Simulation summary

With MACE-MPA-0 (machine-learned potential), we obtain for Nb2Co2SiGe (#26) (SL with (m, n) = (4, 4)) a bulk modulus of 229 GPa.
Calculations on PtGaSi (P4/nmm) with SevenNet-l3i5 (machine-learned potential) yield an elastic constant C44 of 15.14 GPa, a Poisson's ratio (Hill average) of 0.451, a longitudinal speed of sound in a polycrystal of 3.642 km/s, a transverse speed of sound in a polycrystal of 1.088 km/s and an elastic Debye temperature of 143.3 K.